* Cd2Si2AsP3 (C2): a fit to the RPA's screening (on r²SCAN's bands) range-separation parameter μ 1.24 Å⁻¹
* orthorhombic zirconium tin oxide ZrSnO4 (Cmmm), temperature: 300: HSE06 highest principal lattice thermal conductivity at room temperature from the Peierls–Boltzmann equation with the HSE06 hybrid functional 40.23 W/(m·K), isotropic average of κ_l at room temperature in the absence of isotopic disorder (HSE06 Boltzmann transport calculation) 31.30 W/(m·K), Γ_4ph/Γ_total of heat-carrying modes (300 K, BTE, HSE06) 3.5 %, phonon mean free path at 50% cumulative lattice thermal conductivity at room temperature (BTE, HSE06) 63.3 nm, phonon thermal conductivity along a at room temperature from the BTE with HSE06 force constants 24.82 W/(m·K), b-axis lattice thermal conductivity at room temperature (HSE06, phonon BTE) 26.20 W/(m·K)
* trigonal MoO4Tl2: r²SCAN density 6.83 g cm⁻³, energy relative to competing phases 9 meV per atom, cohesive energy per atom 4.69 eV per atom
* Cr2GaC MAX phase (P63/mmc): LDA atomic volume 10.5 Å^3/atom
* hexagonal holmium hafnium boride HoHfB4 (P6/mmm): r²SCAN density 9.92 g cm⁻³, energy relative to competing phases -17 meV per atom, DOS(E_F) 0.20 per eV per atom
* AgMg2InS4 (Pmn21): HSE06 theoretical E_g (direct) 2.90 eV, density 3.49 g cm⁻³, energy relative to competing phases 7 meV per atom
* berlinite AlO4P (P3121): HSE06 theoretical E_g (direct) 7.74 eV, density 2.52 g cm⁻³, energy relative to competing phases 8 meV per atom [expt.: density = 2.57 g/cm³ (printed as specific gravity)]
* (10-11)-oriented rhombohedral strontium zinc platinum oxide Sr3ZnPtO6 surface (R-3c): r²SCAN+rVV10 (remark: may be polar) γ_surf 1.50 J/m^2
* (10-10)-oriented rhombohedral vanadium molybdenum silicide V3Mo3Si2 surface (R32): r²SCAN work function φ 4.14 eV
* YSc3O6 (Ia-3), (111) surface: r²SCAN γ_surf 1.07 J/m^2
* D03 Fe3Ni: r²SCAN E_form -0.04 eV per atom
* orthorhombic magnesium beryllium sulfide MgBeS2 (Pna21): HSE06 magnetic moment 0.00 Bohr magnetons per atom